a shorted capacitor of polar (Pca21) ZrO2 (001) between N-ended WN(0001) electrodes, 8 cation planes thick, NiAs-type WN strained to fit the film, abrupt single-domain model, polarization counted from cubic fluorite; PBEsol in Quantum ESPRESSO on r2SCAN+rVV10 geometries (remark: not checked against measurements; the electrode is strained by up to 6.8%; an electrode reconstructed); out-of-plane electric field in the film (negative if it opposes the polarization): 11.5 MV/cm
Si-I, Pt<sub>Si</sub>–S<sub>Si</sub> pair, charge -1, spin 1/2, about Cs symmetry, nucleus: Si with 4 Si at 2.36 to 2.37 Å, 5.96 Å from the atom with the most spin, mean of 2 alike; r2SCAN on HSE06 geometries (remark: this charge is never the stable one); net spin on the atom (in its Voronoi cell): 0.033 electrons
β-Ga2O3 (C2/m), S on O's site, charge 0, at a 3-fold site of O, Cs symmetry, atom: the defect's S, with 3 Ga as neighbours; DFT-r2SCAN; single-atom (Einstein) wavenumber (stiffest axis, with all other atoms held): 451 cm-1; single-atom (Einstein) wavenumber (middle axis, with all other atoms held): 343 cm-1; single-atom (Einstein) wavenumber (softest axis, with all other atoms held): 302 cm-1
gas-phase ligand exchange Ir(acac)3 + AlH3 → IrH(acac)2 + AlH2(acac), acac: acetylacetonate; transition-state theory with Eckart tunneling on ωB97M-V//ωB97X-D3(BJ) (remark: not checked against measurements; in ωB97M-V at 300 °C it's limited by collisions, so only an upper bound; part of the path wasn't followed, so the barrier may be higher; a far lower saddle may exist; overstated, as the saddle lies below the reactants); log10 of the reaction probability per collision (100 °C, high-pressure limit): 0.0; log10 of the reaction probability per collision (200 °C, high-pressure limit): 0.0; log10 of the reaction probability per collision (300 °C, high-pressure limit): -0.1; log10 of the reaction probability per collision (400 °C, high-pressure limit): -0.3
single Sc atom on freestanding monolayer 1H-MoTe<sub>2</sub> with an O_Te substitutional defect in the upper face; r2SCAN+rVV10 (remark: this method missed its lab check; at its deepest site the atom has taken the place of one Mo, which it pushed off); binding energy (at its deepest site, against the free atom, positive if bound): 4.80 eV; energy relative to bulk Sc (at its deepest site): -0.61 eV; energy relative to an adatom on the pristine sheet (at its deepest site): -2.95 eV
hydroxylated (0001) slab of hexagonal La<sub>2</sub>O<sub>3</sub> (OH coverage: 10.0 nm⁻²), C atom (in C6H16N2Zr; bonded to 3 H and C; one of 2 alike) of the adsorbed product of the step O-H* + O-Zr(NEtMe)3* → (O)2Zr(NEtMe)2* + HNEtMe (earlier: Zr(NEtMe)4 binds at O-H and loses NEtMe as HNEtMe), coverage 0.83 per nm²; HSE06 ΔSCF on r2SCAN+rVV10 geometries (remark: not checked against measurements; one of several forms of this termination; the surface is metastable, as it has a lower form; the product may have lower forms; a little less sure, as it converged slowly); core-level C 1s binding-energy shift (relative to C bonded to 3 H and C in gaseous Zr(NEtMe)4): -1.50 eV
Ru at the coherent interface of Rh(111) with Ru(0001), one solute atom per 0.75 nm², matched at 1:1 surface cells, rotated by 0°, Ru strained by -0.6% and -0.6%; DFT-PBEsol (remark: the same calculation in r2SCAN missed its lab check; an idealized interface, with no sites tried inside the Ru; the conductor would break within itself first); Rice-Wang change in the work of separation per solute atom (negative if embrittling) (solute on the Ru fracture surface): 1.53 eV
layered hexagonal (held flat) ZnO with Si on 4.17% of the cation sites and compensating vacancies on 4.17% of the cation sites, stress-free, one quasi-random Zn44Si2O48 cell; DFT-PBEsol (remark: not checked against measurements); lattice constant a: 3.396 Å; lattice constant c: 4.463 Å